First-principles data

At the r2SCAN + spin-orbit coupling level, hole carriers in Ag2BaSe2 (P-3m1, no. 164) (remark: The undoped crystal's own electrons and holes change the coefficient by 10 μV/K or more up to 10¹⁸ per cm³ at 900 K, and the second set's often at heavier doping and lower temperature too. Those values hang on the gap, and on giving electrons and holes the same relaxation time. r2SCAN usually makes a gap too narrow. HSE06 gives these bands a gap of 1.50 eV) shows a Seebeck coefficient S at T = 600 K and doping concentration 1e+18 cm⁻³ of 601 μV K⁻¹, a Seebeck coefficient S at T = 600 K and doping concentration 1e+19 cm⁻³ of 407 μV K⁻¹, a Seebeck coefficient S at T = 600 K and doping concentration 1e+20 cm⁻³ of 235 μV K⁻¹ and a Seebeck coefficient S at T = 600 K and doping concentration 1e+21 cm⁻³ of 118 μV K⁻¹.

At the HSE06 + spin-orbit coupling level, hole carriers in HgCu2SiSe2S2 (C2, no. 5) shows a Seebeck coefficient S at T = 600 K and doping concentration 1e+18 cm⁻³ of 616 μV K⁻¹, a Seebeck coefficient S at T = 600 K and doping concentration 1e+19 cm⁻³ of 421 μV K⁻¹, a Seebeck coefficient S at T = 600 K and doping concentration 1e+20 cm⁻³ of 245 μV K⁻¹ and a Seebeck coefficient S at T = 600 K and doping concentration 1e+21 cm⁻³ of 129 μV K⁻¹.